Calculated properties

At the r2SCAN level, a neutral Ag monovacancy in AuAg₄In₇ [#38] (24-atom host supercell) shows a density of states N(E) averaged over approximately EF ± 0.4 eV of 0.375 states/eV per atom. According to PBEsol, a Mg₂Zn₃Al₂(100) slab [#12] (slab thickness = 9.1 Å) has a surface energy per unit area of 0.79 J/m^2.